{"formula": "Ge5Si4C", "sg": "Cm", "case": "neutral Si vacancy (site 3 of 4), 30-atom cell, from the pure elements", "xc": "DFT-r2SCAN", "E_f [eV]": 0.88}
{"formula": "Ca2Pd3Zn", "sg": "R-3m", "case": "neutral Zn vacancy, 24-atom cell, from the pure elements", "xc": "DFT (LDA)", "remark": "doubtful: it includes the strain energy of another functional's geometry", "E_f [eV]": 2.19}
{"formula": "BaAlBO3F2", "sg": "P63/m, No. 176", "case": "neutral aluminum vacancy defect (Vac_Al), 48-atom cell, from the pure elements", "xc": "r²SCAN+rVV10", "E_f [eV]": 12.97}
{"formula": "PtAs", "sg": "P-3m1", "case": "neutral Pt vacancy, 36-atom cell, As-rich", "xc": "SevenNet-0 (machine-learned potential)", "E_f [eV]": 0.72}
{"formula": "AuInTe2", "sg": "Pbcn, no. 60", "case": "neutral Te antisite on the Au site, relative to the pure elements, supercell of 32 atoms", "xc": "r²SCAN+D3(BJ)-ATM", "remark": "doubtful", "E_f [eV]": 0.64}
{"formula": "KCrC4H4O10", "sg": "C2/m, No. 12", "case": "neutral oxygen vacancy defect (Vac_O) (site 1 of 3), 40-atom cell, from the pure elements", "xc": "r²SCAN+rVV10", "remark": "doubtful: it includes the strain energy of another functional's geometry", "E_f [eV]": 4.16}
{"formula": "lanthanum yttrium scandium oxide (La2Y2Sc2O9)", "sg": "Cm, No. 8", "case": "neutral oxygen vacancy defect (Vac_O) (site 6 of 9), 30-atom cell, from the pure elements", "xc": "DFT-PBEsol", "E_f [eV]": 6.06}
{"formula": "BaIrSbO6", "sg": "P312, No. 149", "case": "neutral hydrogen interstitial (H_i), 27-atom cell, from the pure elements", "xc": "MACE-MPA-0+D3(BJ) (machine-learned potential)", "E_f [eV]": -0.84}
{"formula": "CdO (cadmium oxide)", "sg": "P63mc, No. 186", "case": "neutral cadmium vacancy defect (Vac_Cd) (site 1 of 2), 32-atom cell, O-rich", "xc": "DFT-r2SCAN", "E_f [eV]": 3.24}
{"formula": "Zr2TiNbN4", "sg": "P-6m2", "case": "neutral Zr-on-Nb antisite, 72-atom cell, from the pure elements", "xc": "DFT-PBEsol", "E_f [eV]": -1.12}
{"formula": "intermetallic Zr6PtPd", "sg": "Pm-3, No. 200", "case": "neutral platinum vacancy defect (Vac_Pt), 32-atom cell, from the pure elements", "xc": "DFT-r2SCAN", "E_f [eV]": 5.08}
{"formula": "KLaGeS4", "sg": "P21, No. 4", "case": "neutral germanium vacancy defect (Vac_Ge), 28-atom cell, from the pure elements", "xc": "LAK", "remark": "doubtful: it includes the strain energy of another functional's geometry", "E_f [eV]": 3.67}
{"formula": "In5AlAs6", "sg": "P31m", "case": "neutral As vacancy (site 3 of 3), 36-atom cell, from the pure elements", "xc": "PET-OMat-S (machine-learned potential)", "E_f [eV]": 2.24}
{"formula": "intermetallic CoNi", "sg": "Pmmn, No. 59", "case": "neutral cobalt vacancy defect (Vac_Co) (next to 5 Co and 7 Ni), 24-atom cell, Ni-rich", "xc": "DFT-PBEsol", "E_f [eV]": 1.88}
{"formula": "silver rhodium tin sulfide (AgRhSnS4)", "sg": "Imma, No. 74", "case": "neutral antisite sulfur on the rhodium sublattice (S_Rh), 28-atom cell, from the pure elements", "xc": "PET-OMAD-S (machine-learned potential)", "E_f [eV]": 3.06}
{"formula": "copper bismuth oxide (Cu2Bi5O12)", "sg": "C2/m, No. 12", "case": "neutral oxygen vacancy defect (Vac_O) (next to 1 Bi and 2 Cu), 38-atom cell, from the pure elements", "xc": "DFT-r2SCAN", "E_f [eV]": 0.10}
{"formula": "intermetallic Ca2Au3Zn4Sn", "sg": "P-4m2, No. 115", "case": "neutral calcium vacancy defect (Vac_Ca), 30-atom cell, from the pure elements", "xc": "DFT-PBEsol", "E_f [eV]": 3.09}
{"formula": "MgCu2P2O8", "sg": "C2, No. 5", "case": "neutral oxygen vacancy defect (Vac_O) (site 2 of 4), 52-atom cell, from the pure elements", "xc": "r²SCAN+D3(BJ)", "remark": "doubtful: it includes the strain energy of another functional's geometry", "E_f [eV]": 4.17}
{"formula": "intermetallic MgLaGa2Al", "sg": "I-4m2, No. 119", "case": "neutral antisite lanthanum on the magnesium sublattice (La_Mg), 25-atom cell, from the pure elements", "xc": "DFT-r2SCAN", "E_f [eV]": 1.45}
{"formula": "ordered Zr0.75Ti0.25Se0.25Te1.75", "sg": "P3m1, No. 156", "case": "neutral tellurium vacancy defect (Vac_Te) (site 4 of 7), 36-atom cell, from the pure elements", "xc": "DFT (LDA)", "remark": "doubtful: it includes the strain energy of another functional's geometry", "E_f [eV]": 2.64}
{"formula": "Hg3ZnSe2Te2", "sg": "Pm", "case": "neutral Hg vacancy (site 1 of 3), 32-atom cell, from the pure elements", "xc": "r²SCAN+SOC", "remark": "doubtful: it includes the strain energy of another functional's geometry", "E_f [eV]": 1.23}
{"formula": "ordered Cd0.5Zn0.5S0.5Se0.5", "sg": "R3m, No. 160", "case": "neutral zinc vacancy defect (Vac_Zn) (site 2 of 4), 48-atom cell, from the pure elements", "xc": "MACE-MPA-0 (machine-learned potential)", "E_f [eV]": 2.76}
{"formula": "intermetallic BaCuZnAl", "sg": "R3m, No. 160", "case": "neutral antisite zinc on the copper sublattice (Zn_Cu), 32-atom cell, from the pure elements", "xc": "DFT-HSE06", "remark": "doubtful: it includes the strain energy of another functional's geometry", "E_f [eV]": 0.14}
{"formula": "hafnium niobium oxide (HfNbO4)", "sg": "P-421m, No. 113", "case": "neutral hafnium vacancy defect (Vac_Hf), 24-atom cell, from the pure elements", "xc": "DFT-r2SCAN", "remark": "doubtful", "E_f [eV]": 3.20}